Formula; Space group; System; Theory; Remark; Result
As8Ge3Sn3; R3; uniaxial [0001] strain of -2%; DFT-LDA; -; calculated band gap 0.00 eV
AlNbO4; P-4m2; -; MACE-MPA-0+D3(BJ) (machine-learned potential); -; energy of formation -2.76 eV per atom
AlGaIn4Sb6; P3m1; -; PET-OMAD-S (machine-learned potential); without LO-TO splitting; top optical phonon 299 cm⁻¹
ZnGeN2; P3m1; +0.75% biaxial strain in the (0001) plane; DFT (PBEsol); -; "lattice constant a 3.196 Å; lattice constant c 5.270 Å; density 5.915 g/cm³; mean distance to the nearest neighbour 1.879 Å; longest distance from N to its first shell of neighbours 2.077 Å; strain normal to the (0001) plane -0.363 %"
C2SiZr; P63mc; biaxial ε∥ = +1.5%, (0001) plane; GLLB-SC; -; mean electron mass 0.59 electron masses
AgCo; Cmmm; -; DFT (PBE); without LO-TO splitting; top optical phonon 210 cm⁻¹
CaCdCl4; C2/m; -; PET-OMat-S+D3(BJ) (machine-learned potential); -; energy of formation -2.01 eV per atom
BiSb5Tl6; P-4m2; -; DFT (PBE); -; "density 7.096 g/cm³; mean distance to the nearest neighbour 2.952 Å; lattice constant a 4.834 Å; lattice constant c 20.47 Å; mean distance from the Tl site to its 4 nearest neighbours 2.959 Å"